Computed values

formula, case, functional, remark, Bader partial charge on the scandium atom [e], total Bader charge on the ligands [e], "Δz(Sc), outward positive [Å]", smallest bond length linking the scandium atom to the surface [Å], "N_b(Sc–surface), remaining"
"ScF3(100), fivefold site", "top Sc atom (originally bonded to 5 F) carrying 1 NMe2 (the surface has 1 F fewer), 1.62 nm² cell", r2SCAN+rVV10, a state may be metastable, 2.24, -0.58, 0.01, 2.01, 5